Simulation summary

PbTiBr6 (R3)
functional: PET-OMat-S+D3(BJ) (machine-learned potential)
wavenumber of the lowest-lying optical phonon at the Brillouin zone centre (negative if imaginary): 28.28 cm^-1

YGaAl2N4 (P-42m, no. 111), ε_[001] = +1%, uniaxial
functional: PBEsol
volume: 12 A^3/atom

IrNiSi4 (C2/m)
functional: LDA
volume: 14 A^3/atom

ordered Sn0.75Ge0.75Si1.5N4 (P1, no. 1), -0.75% biaxial strain parallel to (010)
functional: PET-OMat-S+D3(BJ) (machine-learned potential)
strain energy: 1.463 meV per atom
half-trace of the in-plane stress tensor (compression negative): -2.543 GPa

Fe4Co3Pt (P4/mmm)
functional: PBE
total magnetic moment per atom: 2.1 Bohr magnetons per atom

AgHF2 (R-3m, no. 166), lattice parameters set to NaHF2 values
functional: PBEsol
calculated energy gap: 1.1 eV

VMoS2Se2 (P-6m2, no. 187), under 3 GPa pressure
functional: PBE+D3(BJ)
a: 3.175 Å
lattice parameter c: 11.87 Å
density: 5.910 g/cm3
nearest-neighbor distance averaged over all atoms: 2.423 Å
minimum first-shell distance around Se: 2.445 Å
distance from Se to its farthest first-shell neighbor: 2.445 Å

ordered Cd0.5Zn0.5S (R3m, no. 160)
functional: PET-OMat-S (machine-learned potential)
elastic stiffness constant C44: 21.00 GPa
Poisson's ratio (Voigt–Reuss–Hill average): 0.321
polycrystalline longitudinal sound velocity: 4.561 km s⁻¹
polycrystalline transverse sound velocity: 2.344 km s⁻¹
Debye characteristic temperature from elastic data: 274.5 K